{"formula": "Sc2FeIn", "sg": "P4/mmm", "case": "(110) surface, 6.7 Å film", "xc": "r2SCAN meta-GGA", "electron work function [eV]": 3.96}
{"formula": "In2CuS2Se2", "sg": "C2, no. 5", "xc": "HSE06 hybrid DFT", "average DOS within approximately ±0.4 eV of the Fermi level [states/eV per atom]": 0.522}
{"formula": "(1 0 0) Mn2PuSi2 surface", "sg": "I4/mmm, no. 139", "case": "d_slab = 5.7 Å", "xc": "DFT-LDA", "remark": "doubtful", "electron work function [eV]": 4.13}
{"formula": "InSc2N", "sg": "R-3m, no. 166", "case": "neutral missing Sc atom (V_Sc), 28-site supercell, all Δμ = 0 relative to the elemental phases", "xc": "MACE-MPA-0 (machine-learned potential)", "E_form [eV]": 2.53}
{"formula": "(0 1 0) NbTa11 surface", "sg": "Cmmm, no. 65", "case": "d_slab = 20.9 Å", "xc": "r2SCAN meta-GGA", "electron work function [eV]": 4.85}
{"formula": "Mg6SeS5", "sg": "Pm, no. 6", "xc": "r2SCAN+rVV10", "CBM effective mass [m_e]": 0.26}
{"formula": "Co4MnTi", "sg": "F-43m, no. 216", "case": "neutral missing Ti atom (V_Ti), cell size N_atoms = 24", "xc": "DFT (PBEsol)", "average outward relaxation of the first-neighbor shell around the defect [angstrom]": -0.023, "max. displacement of host atoms [angstrom]": 0.060}
{"formula": "GaIrO4", "sg": "I4_1md, no. 109", "xc": "HSE06 hybrid DFT", "average DOS within approximately ±0.4 eV of the Fermi level [states/eV per atom]": 0.170, "Hill shear modulus [GPa]": 109.9, "E_Hill [GPa]": 288.3, "single-crystal elastic constant C11 [GPa]": 485.5, "single-crystal elastic constant C12 [GPa]": 73.34, "single-crystal elastic constant C13 [GPa]": 180.5}
{"formula": "Pd2AgCu3", "sg": "P4/mmm", "xc": "PET-OMat-S (machine-learned potential)", "remark": "without LO-TO splitting", "highest optical phonon frequency at Γ [cm-1]": 206}
{"formula": "AlP3", "sg": "R-3m", "xc": "DFT-LDA", "computed E_gap [eV]": 0.00}
{"formula": "(0 1 0) In3BiSe6 surface", "sg": "P2_1/m, no. 11", "case": "d_slab = 4.1 Å", "xc": "r2SCAN+rVV10", "computed E_gap [eV]": 1.91}
{"formula": "V3Mo5", "sg": "Im-3m", "xc": "AM05", "average DOS within approximately ±0.4 eV of the Fermi level [states/eV per atom]": 0.677}
{"formula": "TiTa2C2Si", "sg": "I4mm, no. 107", "case": "neutral missing Ti atom (V_Ti), cell size N_atoms = 30", "xc": "r2SCAN+SOC", "average DOS within approximately ±0.4 eV of the Fermi level [states/eV per atom]": 0.405}
{"formula": "(1 0 1) ZnAuCa4 surface", "sg": "P4/mmm, no. 123", "case": "d_slab = 10.5 Å", "xc": "optB88-vdW", "electron work function [eV]": 2.78}
{"formula": "Cs2VF4", "sg": "I4/mmm", "xc": "PBEsol+DMFT", "remark": "not the ground state", "long-time d-shell moment in the paramagnet (maximum over sites) [μB]": 2.968, "largest instantaneous d-shell magnetic moment [μB]": 3.002}
{"formula": "(11-20) NiLaO3 surface", "sg": "R-3c, no. 167", "case": "d_slab = 5.4 Å", "xc": "AM05", "remark": "doubtful: it includes the strain energy of another functional's geometry", "E_surf [J/m^2]": 1.18}
{"formula": "PbGeGa2F10", "sg": "C2", "xc": "DFT (PBEsol)", "mean Pb–neighbor distance (7 nearest neighbors) [angstrom]": 2.505, "mean Ge–neighbor distance (7 nearest neighbors) [angstrom]": 2.393}
{"formula": "MnB4", "case": "(010) thin film, about 11 Å thick, with carbon in place of the outermost boron", "xc": "r2SCAN meta-GGA", "remark": "doubtful", "magnetic moment [Bohr magnetons per atom]": 0.21}
{"formula": "Mg5Sr", "sg": "P6/mmm, no. 191", "case": "Ca dopant on a Sr site (Ca_Sr), on 1 of 12 sublattice sites", "xc": "TM", "remark": "doubtful: it includes the strain energy of another functional's geometry", "substitution energy [eV]": 0.21}
{"formula": "Mn5Si3-type Y5Si3", "case": "Al dopant on a Si site (Al_Si), on 1 of 12 sublattice sites", "xc": "DFT (PBEsol)", "average DOS within approximately ±0.4 eV of the Fermi level [states/eV per atom]": 0.721}
{"formula": "H6AlO4I", "sg": "C2/c", "case": "Te substituting for I, 1 in 4", "xc": "SOGGA", "net magnetic moment of the simulation cell (spin only) [μB]": 1, "highest spin moment of any atom [μB]": 0.435}
{"formula": "Co7Fe", "sg": "P-6m2, no. 187", "case": "Al dopant on a Co site (Al_Co) (site 3 of 4), x_Al = 14.3%", "xc": "r2SCAN+SOC", "average DOS within approximately ±0.4 eV of the Fermi level [states/eV per atom]": 0.753, "net magnetic moment of the simulation cell (spin only) [μB]": 13.14, "highest spin moment of any atom [μB]": 2.826, "largest orbital moment magnitude on any atom [μB]": 0.084}
{"formula": "Cs4Cl3Br", "sg": "I4/mmm", "case": "(100) surface, 3.5 Å film", "xc": "HSE06 hybrid DFT", "E_surf [J/m^2]": 0.10}
{"formula": "ZnHgCdTe3", "sg": "P3m1, no. 156", "case": "Ga dopant on a Zn site (Ga_Zn) (site 2 of 2), on 1 of 8 sublattice sites", "xc": "HSE06 hybrid DFT", "remark": "doubtful", "net magnetic moment of the simulation cell (spin only) [μB]": 0.000, "highest spin moment of any atom [μB]": 0.000}
{"formula": "AlPd2Zr3", "sg": "P4/mmm, no. 123", "xc": "vdW-DF3-opt2", "average DOS within approximately ±0.4 eV of the Fermi level [states/eV per atom]": 0.901}
{"formula": "BiMnCsCl6", "sg": "P312, no. 149", "xc": "DFT (PBEsol)", "remark": "without LO-TO splitting", "highest optical phonon frequency at Γ [cm-1]": 250}
{"formula": "Ni3ZrSi2", "sg": "P6/mmm, no. 191", "case": "Hf dopant on a Zr site (Hf_Zr), on 1 of 6 sublattice sites", "xc": "r2SCAN meta-GGA", "cell length a [angstrom]": 4.963, "c-axis lattice parameter [angstrom]": 3.619, "mean dopant-site bond length (CN = 18) [angstrom]": 2.997, "change in average atomic volume [%]": -0.211}
{"formula": "PdMoTiHf", "sg": "P4mm, no. 99", "case": "neutral antisite Hf on the Pd sublattice (Hf_Pd), cell size N_atoms = 32", "xc": "LAK", "average DOS within approximately ±0.4 eV of the Fermi level [states/eV per atom]": 0.676}
{"formula": "Sc5SiTe5", "sg": "P-1, no. 2", "case": "neutral antisite Sc on the Te sublattice (Sc_Te) (site 1 of 3), cell size N_atoms = 33", "xc": "HSE06 hybrid DFT", "average DOS within approximately ±0.4 eV of the Fermi level [states/eV per atom]": 0.376}
{"formula": "ordered Hf2Ge0.5Si0.5", "sg": "I422, no. 97", "case": "neutral missing Ge atom (V_Ge), cell size N_atoms = 24", "xc": "SCAN+rVV10", "average DOS within approximately ±0.4 eV of the Fermi level [states/eV per atom]": 0.514}
{"formula": "(1 1 0) Zn2AgSc surface", "sg": "Fm-3m, no. 225", "case": "d_slab = 4.5 Å", "xc": "r2SCAN+SOC", "remark": "doubtful: it includes the strain energy of another functional's geometry", "E_surf [J/m^2]": 1.19}
{"formula": "(11-20) SrLiP surface", "sg": "P6_3/mmc, no. 194", "case": "d_slab = 10.9 Å", "xc": "r2SCAN meta-GGA", "E_vac − E_CBM [eV]": 2.17}